First-principles data

[PBE] nickel (Ni): D(E) averaged from about 0.4 eV below to about 0.4 eV above EF = 1.536 states/eV per atom, degree of spin polarisation around EF = -68.99 %, maximum local spin moment = 0.657 μ_B; vs experimental value: ordered moment 0.6 μB (fcc, for Ni, 0 K, neutron diffraction)
[PBEsol] LiCoAs in P4/nmm: D(E) averaged from about 0.4 eV below to about 0.4 eV above EF = 0.667 states/eV per atom
[r2SCAN] CaNiZnP2 in I-4m2, neutral H interstitial, 25-atom cell: D(E) averaged from about 0.4 eV below to about 0.4 eV above EF = 0.407 states/eV per atom
[PBE] NaPt3B in P6/mmm, neutral B vacancy, 30-atom cell: D(E) averaged from about 0.4 eV below to about 0.4 eV above EF = 0.367 states/eV per atom
[optB88-vdW] ScRh3B in R-3m, substitutional Al on the B site, 1-in-7 replacement: D(E) averaged from about 0.4 eV below to about 0.4 eV above EF = 0.558 states/eV per atom
[WC] rock-salt ScN in Fm-3m: D(E) averaged from about 0.4 eV below to about 0.4 eV above EF = 0.037 states/eV per atom
[PBEsol] gray antimony (Sb): D(E) averaged from about 0.4 eV below to about 0.4 eV above EF = 0.256 states/eV per atom
[PW91] ZrNbO4 in P-4m2 (remark: doubtful): D(E) averaged from about 0.4 eV below to about 0.4 eV above EF = 0.507 states/eV per atom
[LAK] HfTeSe in P3m1, substitutional Cl on the Se site, 1-in-9 replacement: D(E) averaged from about 0.4 eV below to about 0.4 eV above EF = 0.191 states/eV per atom
[rSCAN] SnGe3 in R3m, neutral H at an interstitial site, periodic cell with 28 atoms: D(E) averaged from about 0.4 eV below to about 0.4 eV above EF = 0.135 states/eV per atom
[PBE+D3(BJ)] TiPtSe4 in P-3m1: D(E) averaged from about 0.4 eV below to about 0.4 eV above EF = 0.311 states/eV per atom
[PBEsol] ZrTiSi2 in Pmn21, substitutional Ge on the Si site (next to 2 Si, 4 Ti and 3 Zr), doped with 6.25% germanium: D(E) averaged from about 0.4 eV below to about 0.4 eV above EF = 0.365 states/eV per atom
[PBE] chromium monoboride (CrB) in Cmcm, substitutional C on the B site, 1-in-12 replacement: D(E) averaged from about 0.4 eV below to about 0.4 eV above EF = 0.679 states/eV per atom
[PBEsol] NbMoV8Si6 in I-42m: D(E) averaged from about 0.4 eV below to about 0.4 eV above EF = 0.717 states/eV per atom, ΔH_mix relative to NbV4Si3 (I4/mcm) and MoV4Si3 (I4/mcm) = -3.536 meV per atom
[r2SCAN] TiIrSi2 in Pmc21, neutral Ti vacancy, periodic cell with 32 atoms: D(E) averaged from about 0.4 eV below to about 0.4 eV above EF = 0.497 states/eV per atom
[SCAN] rock-salt hafnium monocarbide, neutral Hf vacancy, periodic cell with 32 atoms: D(E) averaged from about 0.4 eV below to about 0.4 eV above EF = 0.228 states/eV per atom
[PBE] VSnS4, sheet (remark: doubtful: the average over energy may be far from the value at the Fermi level itself, and can even change the other way): D(E) averaged from about 0.4 eV below to about 0.4 eV above EF = 0.489 states/eV per atom
[SCAN] Rh2Al5 in P63/mmc, neutral Rh vacancy (9-fold site), periodic cell with 28 atoms: D(E) averaged from about 0.4 eV below to about 0.4 eV above EF = 0.211 states/eV per atom
[r2SCAN] Al4Co3Ru in Im-3m: D(E) averaged from about 0.4 eV below to about 0.4 eV above EF = 0.268 states/eV per atom, arithmetic mean of the Voigt and Reuss shear moduli = 141.9 GPa, polycrystalline Young's modulus (Hill) = 345.5 GPa, ΔH_mix relative to AlRu (Pm-3m) and AlCo (Pm-3m) = -17.92 meV per atom, Hill-averaged Poisson ratio = 0.217, longitudinal sound velocity vl (polycrystalline) = 7.622 km/s
[PBE+D3(BJ)] TiMoSe4 in P-6m2, substitutional In on the Mo site, 1-in-4 replacement: D(E) averaged from about 0.4 eV below to about 0.4 eV above EF = 0.607 states/eV per atom
[r²SCAN+D3(BJ)] Pt2Al3 in P-3m1, neutral Al vacancy (6-fold site), 45-atom cell: D(E) averaged from about 0.4 eV below to about 0.4 eV above EF = 0.207 states/eV per atom
[PBEsol] Hf2TiC3 in P-3m1, substitutional Zr on the Ti site, 1-in-4 replacement: D(E) averaged from about 0.4 eV below to about 0.4 eV above EF = 0.150 states/eV per atom
[PBEsol] HfWTi2O8 in Cmm2, neutral O vacancy (site 3 of 4), periodic cell with 24 atoms: D(E) averaged from about 0.4 eV below to about 0.4 eV above EF = 0.336 states/eV per atom, net spin magnetic moment per cell = 0.001 μ_B, maximum local spin moment = 0.000 μ_B
[PBEsol] W5Ge4Si6 in P1, substitutional As on the Ge site (site 4 of 4), 1-in-8 replacement: D(E) averaged from about 0.4 eV below to about 0.4 eV above EF = 0.203 states/eV per atom
[rev-vdW-DF2] TaSeTe in R3m, substitutional Bi on the Se site, doped with 8.33% bismuth: D(E) averaged from about 0.4 eV below to about 0.4 eV above EF = 0.551 states/eV per atom
[LDA] InGaSbAs in P3m1: D(E) averaged from about 0.4 eV below to about 0.4 eV above EF = 0.143 states/eV per atom
[LDA] SrAg2Sn2 in I4/mmm, neutral Sr on the Sn site, periodic cell with 25 atoms: D(E) averaged from about 0.4 eV below to about 0.4 eV above EF = 0.347 states/eV per atom
[RPBE] CuIn2Al3O8 in P1 (remark: doubtful): D(E) averaged from about 0.4 eV below to about 0.4 eV above EF = 0.105 states/eV per atom
[rev-vdW-DF2] NbW3S8 in Pmm2, neutral W vacancy (site 2 of 3), periodic cell with 24 atoms: D(E) averaged from about 0.4 eV below to about 0.4 eV above EF = 0.553 states/eV per atom
[r2SCAN] CaCo2As2 in I4/mmm, substitutional Ni on the Co site, 1-in-10 replacement: D(E) averaged from about 0.4 eV below to about 0.4 eV above EF = 0.461 states/eV per atom, degree of spin polarisation around EF = 3.21 %, net spin magnetic moment per cell = 8.503 μ_B, maximum local spin moment = 1.011 μ_B
[r²SCAN+rVV10] MgLaGa in P31m, substitutional Sn on the Mg site, 1-in-9 replacement: D(E) averaged from about 0.4 eV below to about 0.4 eV above EF = 0.508 states/eV per atom
[PBEsol] B2 MgTl in Pm-3m, substitutional Sn on the Tl site, doped with 25% tin: D(E) averaged from about 0.4 eV below to about 0.4 eV above EF = 0.418 states/eV per atom